Simulation summary

Crystal	Space group	Method	Result
Mg4Sn2Bi	P21/m	r²SCAN	electric field gradient (EFG) Vzz at bismuth nuclei 60.7 ×10²¹ V/m²; asymmetry parameter η of the Bi EFG tensor 0.17; Bi quadrupolar coupling constant CQ (absolute value) 619 MHz; highest-frequency Bi NQR line 103 MHz
rhombohedral K2CeW3O12	R-3m	r²SCAN	electric field gradient (EFG) Vzz at potassium nuclei 0.50 ×10²¹ V/m²; asymmetry parameter η of the K EFG tensor 0.00; K quadrupolar coupling constant CQ (absolute value) 0.732 MHz; highest-frequency K NQR line 0.366 MHz; electric field gradient (EFG) Vzz at cerium nuclei 4.41 ×10²¹ V/m²; asymmetry parameter η of the Ce EFG tensor 0.00
trigonal NaPbCrF6	P-31c	r2SCAN+U	electric field gradient (EFG) Vzz at chromium nuclei 0.136 ×10²¹ V/m²; asymmetry parameter η of the Cr EFG tensor 0.00; Cr quadrupolar coupling constant CQ (absolute value) 0.493 MHz; highest-frequency Cr NQR line 0.246 MHz; electric field gradient (EFG) Vzz at fluorine nuclei 8.42 ×10²¹ V/m²; asymmetry parameter η of the F EFG tensor 0.32
tetragonal SrAuZn3	I4mm	r²SCAN	electric field gradient (EFG) Vzz at strontium nuclei 3.32 ×10²¹ V/m²; asymmetry parameter η of the Sr EFG tensor 0.00; Sr quadrupolar coupling constant CQ (absolute value) 24.5 MHz; highest-frequency Sr NQR line 4.09 MHz